DFT results

crystal; space group; functional; result; experiment
ordered Mo0.5W0.5SeTe; P-6m2, #187; rVV10; "density 8.039 g/cc; average nearest-neighbor distance 2.671 Å; unit cell dimension a 3.468 Å; c lattice constant 13.74 Å; ⟨dNN⟩ (Mo site, 6-fold coordination) 2.743 Å"; -
Hf2Zr2C; P-3m1, #164; DFT (r2SCAN); "density 9.546 g/cc; average nearest-neighbor distance 2.626 Å; unit cell dimension a 3.251 Å; c lattice constant 10.48 Å; ⟨dNN⟩ (C site, 6-fold coordination) 2.273 Å"; -
ordered Sn0.5Si0.5Se2; I-4, #82; DFT (r2SCAN); "density 4.335 g/cc; average nearest-neighbor distance 2.325 Å; unit cell dimension a 6.035 Å; c lattice constant 9.731 Å; ⟨dNN⟩ (Si site, 4-fold coordination) 2.277 Å"; -
AlCoB; P4/nmm; DFT (r2SCAN); "density 5.283 g/cc; average nearest-neighbor distance 2.142 Å; unit cell dimension a 3.414 Å; c lattice constant 5.215 Å; ⟨dNN⟩ (Al site, 14-fold coordination) 2.624 Å"; -
ullmannite-type IrSbS; -; DFT (r2SCAN); "density 10.26 g/cc; average nearest-neighbor distance 2.484 Å; unit cell dimension a 6.073 Å; ⟨dNN⟩ (Ir site, 6-fold coordination) 2.531 Å"; density 10.45 g/cm³ (pyrite type, 298 K, ordered, X-ray density), a = 6.027 Å (tolovkite)
Ta2NbMoS8; Pmm2, #25; r2SCAN+D3(BJ); "density 5.826 g/cc; average nearest-neighbor distance 2.440 Å; unit cell dimension a 3.290 Å; b-axis lattice constant 12.24 Å; c lattice constant 5.714 Å; ⟨dNN⟩ (Mo site, 6-fold coordination) 2.426 Å"; -
Au2AgCu2Sn; P-4m2, #115; DFT (r2SCAN); "density 10.81 g/cc; average nearest-neighbor distance 2.711 Å; unit cell dimension a 3.903 Å; c lattice constant 7.538 Å; ⟨dNN⟩ (Cu site, 10-fold coordination) 2.943 Å"; -
Th3Te3H3IBr2; Cm, #8; r2SCAN+D3(BJ); "density 6.935 g/cc; average nearest-neighbor distance 2.738 Å; unit cell dimension a 7.150 Å; b-axis lattice constant 12.38 Å; c lattice constant 7.771 Å; conventional unit-cell parameter β 107.7 °"; -
Ga3BP3As; Amm2, #38; DFT (r2SCAN); "density 4.342 g/cc; average nearest-neighbor distance 2.185 Å; unit cell dimension a 3.740 Å; b-axis lattice constant 7.459 Å; c lattice constant 10.63 Å; ⟨dNN⟩ (As site, 4-fold coordination) 2.346 Å"; -
ZrW; Fd-3m, #227; DFT (r2SCAN); "density 12.41 g/cc; average nearest-neighbor distance 2.881 Å; unit cell dimension a 6.653 Å; ⟨dNN⟩ (Zr site, 8-fold coordination) 2.881 Å"; -
ordered Hf1.5Zr0.5TaN3; C2, #5; DFT (r2SCAN); "density 13.10 g/cc; average nearest-neighbor distance 2.221 Å; unit cell dimension a 5.494 Å; b-axis lattice constant 9.556 Å; c lattice constant 5.486 Å; conventional unit-cell parameter β 109.3 °"; -
ordered Mg0.5Cd0.5SiAs2; I-4, #82; DFT (r2SCAN); "density 4.324 g/cc; average nearest-neighbor distance 2.430 Å; unit cell dimension a 5.912 Å; c lattice constant 10.83 Å; avg. distance from Mg to its 4 NNs 2.606 Å; avg. distance from Cd to its 4 NNs 2.656 Å"; -
Ir7Ga; Fm-3m, #225; DFT (r2SCAN); "density 20.73 g/cc; average nearest-neighbor distance 2.716 Å; unit cell dimension a 7.683 Å; ⟨dNN⟩ (Ir site, 12-fold coordination) 2.716 Å"; -
Sr3ZnO4; I-42m, #121; DFT (r2SCAN); "density 4.901 g/cc; average nearest-neighbor distance 2.174 Å; unit cell dimension a 5.989 Å; c lattice constant 7.409 Å; ⟨dNN⟩ (Sr site, 4-fold coordination) 2.428 Å"; -
CsN3; P4/mmm, #123; hybrid DFT (HSE06); "density 3.100 g/cc; average nearest-neighbor distance 1.712 Å; unit cell dimension a 4.050 Å; c lattice constant 5.712 Å; ⟨dNN⟩ (Cs site, 8-fold coordination) 3.320 Å"; CsN3 (I4/mcm): density 3.5 g/cm³ (approximate)
chalcopyrite BeGeP2; -; DFT (r2SCAN); "density 3.414 g/cc; average nearest-neighbor distance 2.212 Å; unit cell dimension a 5.184 Å; c lattice constant 10.40 Å; ⟨dNN⟩ (Be site, 4-fold coordination) 2.174 Å"; -
ZrVAs; I4/mmm, #139; DFT (r2SCAN); "density 7.221 g/cc; average nearest-neighbor distance 2.643 Å; unit cell dimension a 3.761 Å; c lattice constant 14.11 Å; ⟨dNN⟩ (As site, 9-fold coordination) 2.685 Å"; -
ordered ZrS0.25Te1.75; P3m1, #156; rVV10; "density 5.850 g/cc; average nearest-neighbor distance 2.895 Å; unit cell dimension a 3.925 Å; c lattice constant 27.46 Å; ⟨dNN⟩ (Zr site, 6-fold coordination) 2.912 Å"; -
In4P2NSb; Pmm2, #25; DFT (r2SCAN); "density 5.531 g/cc; average nearest-neighbor distance 2.406 Å; unit cell dimension a 4.100 Å; b-axis lattice constant 8.374 Å; c lattice constant 5.744 Å; avg. distance from N to its 4 NNs 2.252 Å"; -
ScNiF6; R-3, #148; DFT (r2SCAN); "density 3.489 g/cc; average nearest-neighbor distance 1.909 Å; unit cell dimension a 5.149 Å; c lattice constant 13.53 Å; ⟨dNN⟩ (Ni site, 6-fold coordination) 1.894 Å"; -
ordered In0.125Ga0.625Al0.25Sb; R3m, #160; DFT (r2SCAN); "density 5.198 g/cc; average nearest-neighbor distance 2.669 Å; unit cell dimension a 4.382 Å; c lattice constant 85.95 Å; ⟨dNN⟩ (Sb site, 4-fold coordination) 2.685 Å"; -
W5Ru3; Pm, #6; DFT (r2SCAN); "density 16.66 g/cc; average nearest-neighbor distance 2.524 Å; unit cell dimension a 4.948 Å; b-axis lattice constant 4.969 Å; c lattice constant 4.955 Å; conventional unit-cell parameter β 90.48 °"; -
MgLa2SiO6; C2/m, #12; DFT (r2SCAN); "density 6.400 g/cc; average nearest-neighbor distance 1.955 Å; unit cell dimension a 9.322 Å; b-axis lattice constant 5.379 Å; c lattice constant 5.408 Å; conventional unit-cell parameter β 125.4 °"; -
V6Mo3Al2Zn; Immm, #71; DFT-PBEsol; "density 7.144 g/cc; average nearest-neighbor distance 2.605 Å; unit cell dimension a 4.270 Å; b-axis lattice constant 6.067 Å; c lattice constant 12.79 Å; avg. distance from Al to its 8 NNs 2.627 Å"; -
Ir2AgAuSn8; I4/mmm, #139; DFT (r2SCAN); "density 9.757 g/cc; average nearest-neighbor distance 2.798 Å; unit cell dimension a 6.499 Å; c lattice constant 13.21 Å; avg. distance from Au to its 8 NNs 2.877 Å; avg. distance from Ag to its 8 NNs 2.880 Å"; -
CsNaO2Cl; Cm, #8; DFT (r2SCAN); "density 3.255 g/cc; average nearest-neighbor distance 2.206 Å; unit cell dimension a 7.021 Å; b-axis lattice constant 4.334 Å; c lattice constant 7.767 Å; conventional unit-cell parameter β 105.3 °"; -
ordered ZnSi0.5Ge0.5P0.5As1.5; P1, #1; DFT (r2SCAN); "density 4.748 g/cc; average nearest-neighbor distance 2.339 Å; unit cell dimension a 5.572 Å; b-axis lattice constant 5.591 Å; c lattice constant 6.730 Å; avg. distance from Si to its 4 NNs 2.340 Å"; -
Cu3Rh2Pt; P3m1; DFT (r2SCAN); "density 12.51 g/cc; average nearest-neighbor distance 2.575 Å; unit cell dimension a 2.670 Å; c lattice constant 12.72 Å; ⟨dNN⟩ (Cu site, 12-fold coordination) 2.623 Å"; -
AlPSiSe; P3m1; r2SCAN+D3(BJ); "density 3.046 g/cc; average nearest-neighbor distance 2.349 Å; unit cell dimension a 3.621 Å; c lattice constant 7.921 Å; ⟨dNN⟩ (P site, 3-fold coordination) 2.303 Å"; -
WRu2Cu; P4/mmm, #123; DFT-PBEsol; "density 13.73 g/cc; average nearest-neighbor distance 2.623 Å; unit cell dimension a 2.755 Å; c lattice constant 7.160 Å; ⟨dNN⟩ (Ru site, 12-fold coordination) 2.683 Å"; -
HfTaSi2CGe3; Cm, #8; DFT (r2SCAN); "density 7.295 g/cc; average nearest-neighbor distance 2.237 Å; unit cell dimension a 13.23 Å; b-axis lattice constant 3.690 Å; c lattice constant 6.379 Å; conventional unit-cell parameter β 109.3 °"; -
Pt6AuAs; Fm-3m, #225; DFT (r2SCAN); "density 19.06 g/cc; average nearest-neighbor distance 2.811 Å; unit cell dimension a 7.951 Å; ⟨dNN⟩ (As site, 12-fold coordination) 2.811 Å"; -